Computed values

PBEsol gives AuCuPd<sub>4</sub>Sn<sub>4</sub> (Pm) (uniaxial strain ∥ [010]: +2.4%) an electronic DOS in a window of about ±0.2 eV centered on the Fermi energy of 0.361 states/eV per atom, an energy difference ΔE with respect to the unstrained lattice of 3.193 meV/atom and a uniaxial tensile stress (negative in compression) of 2.345 GPa. HSE06 gives CrOsTa<sub>2</sub> (P4/mmm) a Debye characteristic temperature from elastic data of 387.3 K. HSE06 predicts that Mg<sub>6</sub>SeTe<sub>5</sub> (C2/m) has a theoretical energy gap of 1.17 eV. r2SCAN gives LaAgIn5 (P4/mmm) a cell parameter a of 4.874 Å, a length of lattice vector c of 7.615 Å, a calculated density of 7.534 g/cm^3, a mean distance to the closest neighbouring atom of 3.011 Å, a smallest first-neighbour distance of silver of 2.885 Å and a maximum first-shell bond length around silver of 2.885 Å.